{"formula": "scheelite-type LiBiF4", "case": "(001) slab, t_film = 11.2 Å", "xc": "HSE06", "computed smallest direct gap [eV]": 5.956}
{"formula": "Hg2Zn3S5", "sg": "No. 44", "case": "(100) slab, t_film = 7.8 Å", "xc": "HSE06", "computed smallest direct gap [eV]": 2.530}
{"formula": "Pb4S2SeTe", "sg": "R-3m", "case": "(10-10) surface, 3.7 Å film", "xc": "AM05", "computed smallest direct gap [eV]": 0.598}
{"formula": "MgCu2SiS2Se2", "sg": "Fmm2", "case": "(110) surface, 13.8 Å film", "xc": "N12-SX", "computed smallest direct gap [eV]": 2.287}
{"formula": "Cs2LaAgI6", "case": "thin film exposing the (10-10) face, ~7 Å thick", "xc": "HSEsol", "computed smallest direct gap [eV]": 3.733}
{"formula": "Al2O3", "sg": "No. 14", "case": "(001) slab, t_film = 10.1 Å", "xc": "HSE06", "computed smallest direct gap [eV]": 4.575, "experiment": "bulk Al2O3 (sapphire, R-3c): band gap 9.0 eV"}
{"formula": "pucherite (BiVO4)", "xc": "HSE06", "computed smallest direct gap [eV]": 3.940}
{"formula": "Hf2S3Se", "sg": "No. 11", "case": "atomically thin sheet, 2L", "xc": "rVV10", "computed smallest direct gap [eV]": 0.941}
{"formula": "BaHfAs2", "sg": "R-3m", "case": "(11-20) surface, 8.0 Å film", "xc": "HISS+SOC", "computed smallest direct gap [eV]": 0.949}
{"formula": "TlZnCl3", "sg": "No. 12", "case": "(001) slab, t_film = 9.7 Å", "xc": "HSE06", "computed smallest direct gap [eV]": 5.306}
{"formula": "Na4GaI5", "sg": "C2/m", "case": "(100) surface, 19.7 Å film", "xc": "r2SCAN", "computed smallest direct gap [eV]": 3.402}
{"formula": "CsBi2F7", "sg": "No. 65", "case": "(100) slab, t_film = 14.5 Å", "xc": "r2SCAN+SOC", "computed smallest direct gap [eV]": 2.987}
{"formula": "BeAg2I4", "sg": "No. 121", "case": "(101) slab, t_film = 16.7 Å", "xc": "HISS", "computed smallest direct gap [eV]": 4.218}
{"formula": "BiIn3Te6", "sg": "No. 11", "case": "atomically thin sheet, 2L", "xc": "HSE06+D3(BJ)", "computed smallest direct gap [eV]": 0.824}
{"formula": "La2OS2", "sg": "No. 36", "case": "(010) slab, t_film = 15.3 Å", "xc": "HISS+SOC", "computed smallest direct gap [eV]": 3.451}
{"formula": "PbSnPo2", "sg": "No. 166", "case": "(11-20) slab, t_film = 9.2 Å", "xc": "HISS", "computed smallest direct gap [eV]": 0.912}